Calculated properties

isolated neutral Ca–Xe diatomic system, lowest-energy electronic solution found, vs. two non-interacting atoms by scalar-relativistic CCSD(T) (remark: not checked against measurements) -> interaction energy (3.5 Å apart) 0.201 eV, interaction energy (3.75 Å apart) 0.118 eV, interaction energy (4 Å apart) 0.065 eV, interaction energy (4.4 Å apart) 0.019 eV
CHC adlayer on Si-terminated Mo₅Si₃(110), slab area 1.01 × 10⁻¹⁴ cm² per cell by rev-vdW-DF2 (remark: not checked against measurements; the surface itself rearranges; lies above a mixture of thinner and denser layers in rev-vdW-DF2) -> mean formation energy per adsorbate (6.0 per nm², against CH4(g) and H2(g)) 3.32 eV
wurtzite GaN (space group P63mc), Na on Ga's site, net spin 3 μB at charge +1 and 2 μB at charge 0 by r2SCAN (remark: the spin is unsure; such energies were too low in their lab check) -> vertical emission energy if radiative (electron capture at charge +1) 1.99 eV, vertical photoionization energy (hole release from charge +1) 0.37 eV
gas-phase reaction PH2(tBu) → PH + isobutane by ωB97M(2)//PBE0-D3(BJ) (remark: not checked against measurements) -> reaction enthalpy at 298 K 198.3 kJ/mol
hexagonal AlTi₂C (space group P6₃/mmc), Ru-for-Ti substitution (RuTi) by r2SCAN (remark: not checked against measurements) -> solution energy (against bulk Ru and bulk Ti) 1.27 eV
orthorhombic CoW₂B₂ (space group Immm), relaxed using the r2SCAN functional, a the shortest axis and c the longest by LAK + Boltzmann transport with a constant mean free path (remark: not checked against measurements) -> transverse orbital magnetoresistance Δρ/ρ (averaged over three axes, with field times mean free path at 100 T nm) 1.1 %, transverse orbital magnetoresistance Δρ/ρ (averaged over three axes, with field times mean free path at 1000 T nm) 34 %, longitudinal orbital magnetoresistance Δρ/ρ (averaged over three axes, with field times mean free path at 100 T nm) 0.44 %, longitudinal orbital magnetoresistance Δρ/ρ (averaged over three axes, with field times mean free path at 1000 T nm) 14 %
bare AlN(10-10), band of the antisymmetric C-H stretch of CH3 bonded to Al and Si (one mode per cell) at the reacting site after the step SiMe3(NMe2) → SiMe3* + NMe2*, computational cell 0.9 nm² in area by rev-vdW-DF2 (remark: the product may have lower forms) -> mean length of the stretching bonds 1.112 Å
gas-phase dissociative ionization e⁻ + PMe2(NEt2) → PMe2⁺ + NEt2 + 2 e⁻ by ωB97M-V//ωB97X-D3(BJ) (remark: not checked against measurements) -> thermochemical threshold energy at 0 K 10.72 eV
gas-phase reaction WBr2 → WBr + Br by a collision-limit estimate on r2SCAN-D4//PBE0-D3(BJ) (remark: not checked against measurements; a ground state's spin is unsure) -> log10 of an upper bound on the high-pressure rate constant in s⁻¹ (200 °C) -26.1, log10 of an upper bound on the high-pressure rate constant in s⁻¹ (300 °C) -18.8, log10 of an upper bound on the high-pressure rate constant in s⁻¹ (400 °C) -13.7
AlMe2Cl adsorbed on bare β-Mo2N(001), undissociated, 0.69 molecules/nm² by vdW-DF2 (remark: the same calculation in r2SCAN+rVV10 missed its lab check; counts from the monomer, though the vapour can be largely dimers; the surface is metastable, as it has a lower form) -> adsorption energy (negative if bound) -1.47 eV
amorphous SiO₂ film surface with an areal OH density of 4.1/nm², reaction O-[C3H9Si]* + MoO2Br2 → O-MoO2Br* + [C3H9Si]Br at a full inhibitor layer of (dimethylamino)trimethylsilane (bound by SiMe3(NMe2) + H* → SiC3H9* + C2H7N; 2.8 per nm²), less one molecule per cell,, 1.45 nm² of surface per supercell by ωB97M-V//r2SCAN+rVV10 (remark: not checked against measurements; one patch of a glass that a learned potential made; the slab has a lower form) -> transition-state energy (relative to the separated reactants) 0.93 eV, activation barrier (from the adsorbed state) 1.50 eV, reaction energy (from the separated reactants to the adsorbed products) -0.39 eV, reaction energy (from the separated reactants to the separated products) 0.32 eV
gas-phase Si(O)HBr fragmenting into SiHBr and atomic oxygen by ωB97M-V//ωB97X-D3(BJ) (remark: not checked against measurements) -> bond dissociation energy at 0 K 5.91 eV
intermediate in the gas-phase ligand-exchange reaction RhCl(CO)₂ + Al(CH₃)₃ → Rh(CH₃)(CO)₂ + Al(CH₃)₂Cl, spin singlet, original and newly formed bonds coexisting by r2SCAN-D4//ωB97X-D3(BJ) (remark: not checked against measurements) -> enthalpy at 298 K relative to the separated reactants -167.1 kJ/mol
amorphous ternary In-Ti-O oxide, In:Ti = 5:1 by atom count by r2SCAN (remark: a learned potential made the glass; not checked against measurements) -> mean In-O bond length 2.187 Å, mean Ti-O bond length 1.956 Å, mean coordination number of In 5.64, mean coordination number of Ti 5.32, mean coordination number of O 3.53
In-Ga-Zn oxide (amorphous, 3:1:1 metal atomic ratio), Zn atom (bonded to 4 O; 3.40 Å from the defect) at an O vacancy holding one H (charge +1; as H on metal; the missing O was bonded to 3 In; nearest metals In at 2.0 Å, In at 2.1 Å, In at 2.2 Å, In at 3.2 Å and Ga at 3.6 Å) by r2SCAN (remark: such values missed their lab check; a learned potential made the glass) -> quadrupole coupling C_Q of ⁶⁷Zn 21.4 MHz, field-gradient asymmetry η 0.43
CoSi₂, B step (close-packed, with a triangular microfacet) on the (111) surface, fluorite structure, unreconstructed, terraces terminated by a complete Si-Co-Si trilayer, single-layer step, from vicinal (221) with terrace width 10.8 Å, third most stable edge termination in PBEsol at mid-range chemical potentials, lowest-coordinated atom 4-fold Co, Si deficit of 1 per period relative to bulk plus terraces by PBEsol (remark: the same calculation in r2SCAN+rVV10 missed its lab check) -> step formation energy per period (chemical potentials midway between the pure elements' limits) 1579 meV, step formation energy per length (chemical potentials midway between the pure elements' limits) 420.3 meV/Å, step formation energy per period (Co-rich, at pure Co's chemical potential) 1142 meV, step formation energy per period (Si-rich, at pure Si's chemical potential) 2017 meV